Calculated properties

HSE run on Ir₃Pt(112̄0) [R3̄m], 8.2 Å slab (remark: doubtful: it includes the strain energy of another functional's geometry) finished: surface energy σ = 2.9 J/m^2
HSE run on Ga₂In₂PSb₃ [Amm2], neutral Sb-on-P antisite defect (Sb_P), 32-atom host supercell finished: computed energy separation between the highest filled and lowest empty states = 0.039 eV
r²SCAN run on CuGa₃In [P2₁/m] finished: formation enthalpy = 0.0 eV atom⁻¹
vdW-DF2 run on ordered CdS₀.₇₅Se₀.₂₅(110) [Pmn2₁], 10.9 Å slab finished: ionization potential = 6.2 eV
GGA-PBEsol run on NiTi₂(100) [I4/mmm], 13.4 Å slab finished: surface energy σ = 2.5 J/m^2
HSE12s run on Ca6Pd5Ag [Cmmm], neutral Ca-on-Pd antisite (site 3 of 3), 36-atom cell finished: N(E) within ~0.4 eV of E_F = 0.312 states/eV per atom
HSE run on CrO₄ScZn [Imma] finished: computed largest gap near E_F = 4.434 eV, computed energy separation between the highest filled and lowest empty states = 4.434 eV, largest single-site spin moment (m_max) = 2.604 μB
r²SCAN run on La2PdAl6 [P-3m1], (10-10) surface, 15.7 Å film finished: N(E) within ~0.2 eV of E_F = 0.537 states/eV per atom
GGA-PBEsol run on Ir₂MgO₆(001) [P4₂/mnm], 4.6 Å slab finished: surface energy σ = 3.1 J/m^2
r²SCAN run on AuCaGaMg₂ [Fmm2] finished: N(E) within ~0.4 eV of E_F = 0.522 states/eV per atom
mBJ run on Al₂Ga₂N₃P [Pm] finished: direction-averaged hole mass m_h (harmonic mean) = 0.487 m0
LDA (VWN) run on lithium niobite (LiNbO₂), Co-on-Li substitution (Co_Li), 1 in every 8 substituted finished: total spin magnetic moment of the cell = 2 μB, largest single-site spin moment (m_max) = 1.876 μB
r²SCAN run on HfN₆Nb₄Ta [P6̄m2], O-on-N substitution (O_N) (next to 3 Nb and 3 Ta), 1 in every 24 substituted finished: N(E) within ~0.4 eV of E_F = 0.191 states/eV per atom
r²SCAN run on Mo₂S₈TaV [Pmm2], Cr-on-Mo substitution (Cr_Mo) (site 2 of 2), 1 in every 4 substituted (remark: doubtful: it includes the strain energy of another functional's geometry) finished: ΔE_sub = 0.8 eV
DSH run on O₄Rb₂Te [I4/mmm] finished: computed largest gap near E_F = 4.845 eV, computed energy separation between the highest filled and lowest empty states = 4.845 eV
r²SCAN run on Al₆CuIr [P4/mmm], Co-on-Cu substitution (Co_Cu), 1 in every 4 substituted finished: unit cell dimension a = 3.845 Å, unit-cell parameter c = 7.728 Å, mean dopant-site bond length (CN = 12) = 2.702 Å, atomic volume change ΔΩ/Ω_0 = -1.393 %
r²SCAN+SOC run on Ge₃Sc [Cmcm], neutral Sc-site vacancy (V_Sc), 32-atom host supercell finished: N(E) within ~0.4 eV of E_F = 0.374 states/eV per atom
PET-OMat-S (machine-learned potential) run on ordered Mg₂.₅Zn₀.₅In [C2/m], neutral In-on-Mg antisite defect (In_Mg) (next to 4 In, 6 Mg and 2 Zn), relative to the pure elements, supercell of 32 atoms finished: energy of formation = 0.1 eV
r²SCAN run on CuNb₂Ni₉ [P4/mmm], vanadium-on-Nb substitution, 1 in every 8 substituted finished: ΔE_sub = 0.2 eV
r²SCAN run on Rh₅TiZn₂ [I4/mmm] finished: volume = 14 Å3/atom
r²SCAN run on AlC₂MoTi₂ [P6₃mc], neutral Al-site vacancy (V_Al), relative to the pure elements, supercell of 48 atoms finished: energy of formation = 3.2 eV
BEEF-vdW run on beta-O₇Si₂Y₂, Hf-on-Y substitution (Hf_Y), 1 in every 6 substituted finished: ΔE_sub = 2.9 eV
PBEsol+DMFT run on Mn3N2 [R-3c], (0001) surface, 6.8 Å film finished: max. long-lived d moment (PM state) = 4.018 μB, largest instantaneous d-electron local moment = 4.160 μB
GGA-PBEsol run on Au₄HfSc [C2/m] finished: K_0 = 159 GPa